revTPSS predicts that PbMgSeTe [P3m1] (at 1.5 GPa) has a harmonic mean of the directional hole effective masses of 0.453 mₑ.
When unstrained MgS (rock salt, Fm-3m) is measured, the static permittivity is 11. PBEsol gives MgS [P6₃mc] (+2% (0001) biaxial strain) a total (electronic + ionic) dielectric constant of 6.9.
LDA gives Ta3NbC4 [C2/m] an electronic DOS in a window of about ±0.2 eV centered on the Fermi energy of 0.341 states/eV per atom.
Measurements on unstrained BeO (P63mc) find a static permittivity of 6.5 (ceramic, at 1 MHz). PBEsol gives wurtzite BeO (-0.8% axial strain in the [0001] direction) a total (electronic + ionic) dielectric constant of 7.0.
PBE gives CuPt-ordered Ga₀.₅Al₀.₅As a harmonic mean of the directional hole effective masses of 0.150 mₑ.
PBEsol gives ordered Cd₀.₈Zn₀.₂Te [Cm] (-1.5% (001) biaxial strain) a volume of 32.1 Å³ per atom.
PBE gives TiZr₂HfO₈ [Cm] (+2.25% axial strain in the [100] direction) a volume of 13.8 Å³ per atom.
HSE06@PBE predicts that AlGaIn₂N₄ [P3m1] (P3m1 configuration, 40% heteroatomic pairs) has a calculated VBM–CBM gap of 1.70 eV.